Au2Ti(101) slab (I4/mmm, tetragonal), film 12.7 angstroms in thickness
functional: r2SCAN
WF: 4.88 eV

Co2Pt (Pnma), (100) surface, 7.7 Å film
functional: PBEsol
WF: 4.74 eV

CoIr2Mn(100) slab (I-4m2, tetragonal), film 3.6 angstroms in thickness
functional: r2SCAN
WF: 4.62 eV

IrPZr(100) slab (Pnma, orthorhombic), film 13.0 angstroms in thickness
functional: GAM
WF: 4.36 eV

Ni2PdZn3, thin film exposing the (110) face, thickness ≈ 8 Å, Pt substituted for the outermost Ni
functional: HSE06
WF: 4.56 eV

RuSi2Ti2, thin film exposing the (100) face, slab thickness of about 9 Å, indexed in the ordered cell, Ti atoms nearest the surface replaced with Ta
functional: MS1
WF: 4.35 eV

FrCrSe2 (R-3m), (11-20) surface, 5.8 Å film
functional: r2SCAN
WF: 3.22 eV

B2CRh2Y(100) slab (I4/mmm, tetragonal), film 3.7 angstroms in thickness
functional: HSEsol
WF: 4.16 eV

NbV5(10-10) slab (P-3m1, trigonal), film 11.1 angstroms in thickness
functional: SOGGA
WF: 3.85 eV

C2N2NbTi3(11-20) slab (R3m, rhombohedral), film 4.6 angstroms in thickness
functional: r2SCAN
WF: 3.60 eV

IrPtSn4(101) slab (P4/mmm, tetragonal), film 3.7 angstroms in thickness
functional: BLYP
WF: 3.69 eV

Co3Mo2Si4(010) slab (Imm2, orthorhombic), film 11.6 angstroms in thickness
functional: PBEsol
WF: 4.68 eV

Sr2TcO4 (I4/mmm), (001) surface, 12.8 Å film
functional: r²SCAN+rVV10
WF: 2.00 eV

HfNi2Si2 (I4/mmm), (100) surface, 7.4 Å film
functional: r2SCAN
WF: 4.75 eV

AlMoRu2(110) slab (P4/mmm, tetragonal), film 4.2 angstroms in thickness
functional: HSE06
WF: 4.81 eV

AgAu(11-20) slab (P-6m2, hexagonal), film 4.3 angstroms in thickness
functional: WC
WF: 4.95 eV

Cu2P(111) slab (Fm-3m, cubic), film 12.5 angstroms in thickness
functional: r²SCAN+D3(BJ)
WF: 4.70 eV

Cu2La(100) slab (I41/amd, tetragonal), film 11.9 angstroms in thickness
functional: SG4
WF: 3.08 eV

Y2PtAl (P4/mmm), (110) surface, 12.5 Å film
functional: HSE06
WF: 3.56 eV

Y4TaN5 (I4), (110) surface, 15.8 Å film
functional: r2SCAN
WF: 2.65 eV

Cr3VW2(110) slab (P4/mmm, tetragonal), film 8.4 angstroms in thickness
functional: HSE06
WF: 4.94 eV

Co5Fe(110) slab (P4/mmm, tetragonal), film 10.4 angstroms in thickness
functional: HSE12
remark: doubtful: the run may have ended in a false, metastable or unconverged electronic or spin state
WF: 3.84 eV

C4Ti2V3(001) slab (C2/m, monoclinic), film 12.7 angstroms in thickness
functional: HSE06
WF: 3.02 eV

AlB2-type B2Y(10-11) slab (P6/mmm, hexagonal), film 6.8 angstroms in thickness
functional: HSE12
remark: doubtful
WF: 3.39 eV